Simulation summary

Tl2SnCl6 (Fm-3m), +1.5% biaxial strain in the (001) plane by DFT (PBEsol) => mean electron effective mass 0.43 m_e
Ni2MnZr2 (Immm) by PBEsol+DMFT => largest lasting moment of a d shell in the paramagnet 3.126 μB, largest instantaneous moment of a d shell 3.373 μB
Pd8SbP2 (C2/m) by DFT (r2SCAN) => shortest distance from Pd to its first shell of neighbours 2.342 Å, longest distance from Pd to its first shell of neighbours 2.494 Å
Al2In3PSb4 (C2), (001) biaxial strain, ε = +3% by DFT (r2SCAN) => volume 31.6 Å³/atom